{"compound": "indium gallium zinc oxide (InGaZnO4)", "space_group": "#10", "system": "complex of the zinc vacancy and tin substituting for indium (V_Zn–Sn_In), long-range-ordered alloy", "method": "hybrid DFT (HSE06)", "remark": "the host may rearrange around Sn_In–v_Zn(+1); Sn_In–v_Zn can rearrange into a lower defect", "metastable ε(+1/0) − E_v [eV]": 0.87, "metastable E_c − ε(+1/0) [eV]": 2.11}